Computed values

Q: What does r2SCAN+rVV10//rev-vdW-DF2 give for *CCHCHCO → *CCCHCO + *H over W(110) (remark: the same calculation in rev-vdW-DF2 missed its lab check)?
A: The activation barrier from the adsorbed reactant is 1.24 eV.

Task: estimate the r2SCAN+rVV10//rev-vdW-DF2 result for Ni(CH2CHCH2)2* dissociation into Ni(CH2CHCH2)* and CH2CHCH2* on the Al/Ni-terminated NiAl(110) surface (remark: this method puts whole depositions too far uphill).
Answer: reaction energy (each species adsorbed separately) -0.48 eV

Task: estimate the scalar-relativistic r2SCAN result for an isolated system of one neutral scandium atom and one neutral bismuth atom (energetically most favorable electronic state identified).
Answer: highest occupied orbital energy (2.2 Å apart) -4.51 eV and highest occupied orbital energy (2.4 Å apart) -4.33 eV

Task: estimate the ωB97M-V//ωB97X-D3(BJ) result for the gas-phase dissociation LaMeCl2⁺ → LaMeCl + Cl⁺ (remark: not checked against measurements).
Answer: dissociation energy at 0 K 10.22 eV

Q: What does RPBE-D3//r2SCAN+rVV10 give for GaMe adsorbed on hydroxylated α-Al2O3(0001), with 15.3 bridging OH per nm² (molecularly adsorbed at 0.73 per nm²) (remark: not checked against measurements)?
A: The adsorption energy (negative if bound) is -0.76 eV.

Q: What does optB88-vdW//rev-vdW-DF2 give for splitting of chemisorbed WF3 into adsorbed WF2 and a fluorine adatom on Si-terminated WSi2(112) with the tetragonal structure (remark: this method puts whole depositions too far uphill)?
A: The reaction energy (each species adsorbed separately) is -1.34 eV.

Task: estimate the ωB97M-V/C-PCM//B3LYP-D4 result for the Ge-O bond-breaking step for Ge (cluster model GeH2(GeH3)-OH) reacting with H3PO4 in water (3 additional explicit water molecules, 1 M etchant, associative mechanism) (remark: this method missed its lab check).
Answer: Gibbs energy of the reactant complex relative to the separated reactants (25 °C) 20.5 kJ/mol, Gibbs energy of the first transition state relative to the separated reactants (Ge-O forms and H transfer, 25 °C) 54.1 kJ/mol, Gibbs energy of the intermediate relative to the separated reactants (adduct, 25 °C) 2.5 kJ/mol and Gibbs energy of the product complex relative to the separated reactants (25 °C) 3.2 kJ/mol

Task: estimate the PBE0-D3(BJ)//ωB97X-D3(BJ) result for SiF(NH2)2(g) dissociating to SiF(NH2)(g) and NH2(g) (remark: not checked against measurements).
Answer: bond dissociation energy at 0 K 2.58 eV

Task: estimate the ωB97M(2)//PBE0-D3(BJ) result for the gas-phase reaction AlH2(EtCp) → AlH2(CH3) + cyclo[C(CH2)CHCHCHCH] (remark: not checked against measurements).
Answer: reaction enthalpy at 298 K 161.1 kJ/mol

Task: estimate the PBE0-D3(BJ)//ωB97X-D3(BJ) result for gaseous Mo(EtCp)H2 (name: (ethylcyclopentadienyl)dihydridomolybdenum) (remark: not checked against measurements; a ground state's spin is unsure).
Answer: adiabatic electron affinity 1.01 eV and anion vertical detachment energy 1.20 eV

Q: What does rev-vdW-DF2 give for the H adatom on I-precovered, Si-terminated CoSi2(111) (6.3 I/nm²) (A = 1.12 nm²) (remark: the layer rearranges into a lower form than its reference)?
A: The net Bader charge on the adsorbate is -0.30 e, the work function change on adsorption is -0.05 eV and the highest harmonic wavenumber of the adsorbate is 1751 cm-1.

Q: What does HSE06 ΔSCF on r2SCAN+rVV10 geometries give for a surface Zr atom (bonded to 6 O; 1.2 Å below the surface's top heavy atom; one of 4 alike) of hydroxylated monoclinic ZrO2(001), with 7.5 bridging OH per nm² (remark: its lab check passed, but had no case like this; less sure for a transition metal in a compound)?
A: The core-level Zr 3d5/2 binding-energy shift (relative to the substrate's own line) is -0.05 eV.

Task: estimate the r2SCAN + T-matrix and Boltzmann transport result for Gd on Si's site in 4H-SiC in P63mc (4H polytype, quasi-cubic (k) Si site, charge -1, no free-carrier scattering, 1e20 defects/cm³, averaged over directions) (remark: this method missed its lab check on dopants that give free carriers; the defect's scattering is probably a little low).
Answer: lattice thermal conductivity at 200 K 177 W/(m K), lattice thermal conductivity at 400 K 107 W/(m K) and lattice thermal conductivity at 600 K 79.9 W/(m K)

Task: estimate the rev-vdW-DF2//r2SCAN+rVV10 result for a rearranged hexagonal La2O3(0001) surface, hydroxylated with OH groups, with 10.0 Cl/nm² substituted one-for-one for OH (cell area 1.20 nm²) (remark: a rebuilt layer, which a real surface needn't reach).
Answer: shift of the vacuum level from the unmodified surface (against the potential deep in the slab) 2.01 eV

Task: estimate the PBEsol on HSE06 geometries result for a pair made of an interstitial iron atom and an interstitial hydrogen atom in diamond cubic Si (charge +2, spin 3/2, about Cs symmetry, nucleus: Si with 4 Si at 2.36 to 2.41 Å and 1 Fe at 2.77 Å, 2.77 Å from the atom with the most spin, mean of 2 alike).
Answer: net spin on the atom (in its Voronoi cell) 0.004 electrons

Q: What does DFT (r2SCAN) give for a Ga atom (bonded to 5 O; to 4 O without the defect; 3.68 Å from the defect) at interstitial H (charge -1; as H on metal; nearest metals Zn at 1.7 Å, In at 1.8 Å, Zn at 2.9 Å, Ga at 3.2 Å and In at 3.4 Å) in InGaZnO4 (amorphous, quench rate = 270 K/ps) (remark: not checked against measurements; a learned potential made the glass; usually not the lowest form at this charge; includes a lasting rearrangement of the glass; without the cell's charged background, about 0.2 eV higher per unit of positive charge; with the core hole its sign may differ)?
A: The initial-state Ga 1s binding-energy shift (relative to its element's mean in the defect-free film) is -0.06 eV and the initial-state Ga 1s binding-energy shift (relative to the same atom without the defect) is -0.34 eV.